| crystal | space group | system | method | remark | result | expt. |
|---|---|---|---|---|---|---|
| orthorhombic SnHfGeSiO8 | Pmmm, No. 47 | - | r2SCAN meta-GGA | - | polycrystalline shear modulus in the Voigt-Reuss-Hill approximation 117.7 GPa; VRH-averaged elastic modulus E 303.8 GPa; ν_H 0.291; polycrystalline longitudinal sound velocity 7.617 km s⁻¹; v_t (polycrystal) 4.134 km s⁻¹; Debye temperature from elastic constants 625.7 K | - |
| trigonal ordered Sn0.375Si0.625 | P3m1, No. 156 | - | r2SCAN meta-GGA | - | lattice parameter a 4.133 Å; lattice constant c 13.68 Å | - |
| orthorhombic Li5CdAg6Sn4 | Fmm2, No. 42 | - | DFT (PBE) | - | E_form -0.22 eV per atom | - |
| hexagonal Fe6PbBi | P-6m2, No. 187 | - | DFT (PBE) | - | D(E) averaged from about 0.4 eV below to about 0.4 eV above E_F 0.561 states/eV per atom; spin polarization near E_F -12.24 %; highest spin moment of any atom 2.575 μB | - |
| vacancy-ordered double perovskite rubidium hexabromoplatinate(IV) | - | neutral Pt vacancy, 36-atom supercell, elemental reference states | DFT (PBE) | - | E_form 5.29 eV | - |
| (11-20)-oriented trigonal ordered Ga0.75Al0.25N surface | P3m1, No. 156 | 8.0 Å thick layer | DFT (PBEsol) | doubtful: it includes the strain energy of another functional's geometry | surface formation energy 2.05 J/m2 | - |
| InBSb2 | P3m1 | (11-20) surface, 6.1 Å film | DFT (PBEsol) | - | surface formation energy 0.11 J/m2 | - |
| monoclinic Zn3AlGaO6 | Pm, No. 6 | - | DFT (PBE) | - | E_form -1.83 eV per atom | - |
| (0001)-oriented hexagonal La3Sc surface | P63/mmc, No. 194 | 11.3 Å thick layer | DFT-LDA | - | D(E) averaged from about 0.2 eV below to about 0.2 eV above E_F 1.762 states/eV per atom | - |
| Bi6Sb2SeS11 | - | sheet | HSE06@PBE | doubtful: the k-points may have missed a band edge, or a crossing of bands | E_vac − E_VBM 6.47 eV | - |
| trigonal Sn2PtS6 | P-3m1, No. 164 | N substitutional on S (site 1 of 3), 1/24 substitution | DFT-LDA | doubtful | net spin magnetisation per cell 1 μB | - |
| (11-20)-oriented rhombohedral HgIn surface | R-3m, No. 166 | 5.6 Å thick layer | PBE+D3 | doubtful: it includes the strain energy of another functional's geometry | surface formation energy 0.54 J/m2 | - |
| rhombohedral RbO3Cl | R3m, No. 160 | - | PBE0@PBE | - | theoretical band gap 7.76 eV | - |
| rhombohedral Ge5Si7 | R3, No. 146 | Sb substitutional on Ge (site 5 of 5), 1/10 substitution | PET-OMat-S (machine-learned potential) | - | substitution energy E_sub 0.78 eV | - |
| (010)-oriented orthorhombic TiNb2N3 surface | Cmcm, No. 63 | 7.6 Å thick layer | DFT (PBEsol) | - | WF 3.80 eV | - |
| cubic SrCd3F8 | Pm-3m, No. 221 | - | DFT (PBEsol) | - | B_0 99 GPa | - |
| hexagonal Rh (metallic rhodium) | P63/mmc, No. 194 | neutral lattice vacancy (site 2 of 2), 36-atom supercell, elemental reference states | MEAM (force field) | - | E_form 2.68 eV | - |
| MgV2O6 | C2/m | (010) surface, 3.5 Å film | BLYP | - | conduction band minimum below the vacuum level 4.68 eV | - |
| monoclinic W2ReS6 | Cm, No. 8 | - | PBE+D3(BJ) | - | atomic volume 17.1 Å^3/atom | - |
| 1T-platinum(IV) selenide | P-3m1, No. 164 | sheet, number of layers: 3 | DFT-LDA | doubtful | D(E) averaged from about 0.2 eV below to about 0.2 eV above E_F 0.186 states/eV per atom | - |
| orthorhombic YNi2Rh3 | Cmmm, No. 65 | - | rSCAN | doubtful: the cell and its end members may not have kept one structure | mixing energy relative to YNi5 and YRh5 in the P6/mmm structure 6.009 meV/atom | - |
| (111)-oriented cubic dimagnesium stannide surface | - | 11.7 Å thick layer | r2SCAN meta-GGA | - | theoretical minimum direct energy gap 1.409 eV | bulk Mg2Sn (Fm-3m): smallest direct gap = 1.2 eV |
| rhombohedral PbSnSSe | R3m, No. 160 | neutral Sn-on-Se antisite defect, 28-atom supercell, elemental reference states | DFT (PBE) | - | E_form 2.03 eV | - |
| trigonal HfSSe | P3m1, No. 156 | neutral Hf vacancy, 27-atom supercell, elemental reference states | MACE-MPA-0 (machine-learned potential) | doubtful: it includes the strain energy of another functional's geometry | E_form 7.03 eV | - |